α-cristobalite SiO2(101) with 4.9 single silanols per nm², C atom (in a molecule with no bond to the surface; bonded to 3 H and O) of intact adsorbed MeOH, coverage 0.61 per nm² by PBEsol ΔSCF on r²SCAN+rVV10 geometries (remark: not checked against measurements) => core-level C 1s binding-energy shift (relative to C bonded to 3 H and O in gaseous MeOH) 0.16 eV
adsorbate-free Ru (0001) facet, C atom (bonded to 2 H, C and Ru; one of 2 alike) of intact adsorbed tricarbonyl(2,3-dimethylbutadiene)ruthenium, surface concentration Γ = 0.99 nm⁻² by PBEsol ΔSCF on r²SCAN+rVV10 geometries (remark: not checked against measurements; at best metastable, as a reacted form is lower; a charge-transfer final state, so the main line may lie higher) => core-level C 1s binding-energy shift (relative to C bonded to 2 H, C and Ru in gaseous Ru(dmbd)(CO)3, after adding the adsorbate-free surface's work function) -0.97 eV
hydroxylated m-HfO2(-111) slab with 2.3 singly coordinated and 2.3 bridge-bonded OH groups per nm² of surface, C atom (in C2H5Zn; bonded to 3 H and C) of the adsorbed product of the step O-H* + ZnEt2 → O-ZnEt* + C2H6, surface concentration Γ = 0.76 nm⁻² by HSE06 ΔSCF on r²SCAN+rVV10 geometries (remark: not checked against measurements; the product may have lower forms) => core-level C 1s binding-energy shift (relative to C bonded to 3 H and C in gaseous ZnEt2) -0.91 eV